DFT results

Al4GeO8 [C2/m], (001) surface, 15.1 Å film by rigid-ion Morse (force field) => surface energy 2.41 J/m²
Bi₂Sb₂Se₃Te₃ [Cm, #8] by PBE+D3(BJ) => volume 29.8 Å³ per atom
HfSn₃O₈ [C222, #21], Si_{Sn} (site 2 of 2), 1 out of 12 by HSE06@PBE => theoretical widest gap near the Fermi level 3.883 eV, theoretical gap between filled and empty levels 3.883 eV
In₃GaSe₄ [P3m1, #156], Bi_{Se} (site 3 of 4), 1 out of 16 by PBE+D3(BJ) => lattice constant a 3.955 Å, lattice constant c 17.00 Å, mean distance from the doped site to its 3 nearest neighbours 2.933 Å, change in volume per atom 1.536 %
Zn2GeP2Cl2 [C2], sheet, 1 layer by HSE06@PBE (remark: doubtful) => electron affinity 3.48 eV
MgTe3 [P-421m] by rVV10 => volume 35.3 Å³ per atom
BiSbS₃ [Cm, #8], 2D slab, 2-layer slab by PBE+D3(BJ) => cleavage energy 0.34 J/m²
VMoN₂ [P3̄m1, #164], (101̄0) facet, t_film = 9.6 Å by PBEsol => work function 4.43 eV
Si₅GeN₈ [Pm, #6], neutral Vac_{N} (site 7 of 8), simulation box of 42 atoms by LDA (remark: doubtful: the moment doesn't fit the electron count, so bands are partly filled on this k-mesh) => net spin moment of the cell 0.555 μB, largest spin moment on one atom 0.192 μB
TiNbRu₄Al₂ [R3̄m, #166] by PET-MAD-S 1.6 (machine-learned potential) => formation energy -0.84 eV per atom
Sn2SiGeSe4S4, sheet by HSE06@PBE => ionization energy 6.54 eV
CoNi₂Si₆ [I4/mmm, #139], (100) facet, t_film = 7.6 Å by PBEsol => work function 5.02 eV
Ge₂Si₃ [Cm, #8] by PBE => theoretical widest gap near the Fermi level 0.478 eV, theoretical gap between filled and empty levels 0.478 eV
ZrTiSi₄ [Amm2, #38] by PBE => lattice constant a 3.628 Å, lattice constant b 3.622 Å, lattice constant c 14.24 Å, density 4.463 g/cm³, mean distance to the nearest neighbour 2.544 Å, shortest distance between two atoms 2.409 Å
Li3InGa [R3m], neutral Li-on-In antisite, 35-atom cell, from the pure elements by PET-OMAD-S (machine-learned potential) => formation energy 0.56 eV
NiClI [R3m, #160] by PET-OMat-S+D3(BJ) (machine-learned potential) => shear modulus (Hill average) 22.94 GPa, Young's modulus (Hill average) 59.00 GPa, elastic constant C11 101.7 GPa, elastic constant C12 34.32 GPa, elastic constant C13 15.98 GPa, elastic constant C33 83.47 GPa